DFT results

compound	space group	functional	remark	ΔH_mix relative to LaAsO4 (I41/amd) and ScAsO4 (I41/amd) [meV atom⁻¹]
ScLaAs2O8	I-4m2	r²SCAN	doubtful: it includes the strain energy of another functional's geometry	72.06